First-principles data

crystal  space group  theory  result
CsBaScBr6  P21  r2SCAN+rVV10  magnetic moment per atom 0.00 Bohr magnetons per atom
Sr₂NF  R-3m, No. 166  r2SCAN  V/N 18.8 Å^3/atom
TaTiYO₆  P2₁/c, No. 14  r2SCAN  ΔEf -3.49 eV/atom
PbTiB₂O₆  R-3, No. 148  r2SCAN  magnetic moment per atom 0.00 Bohr magnetons per atom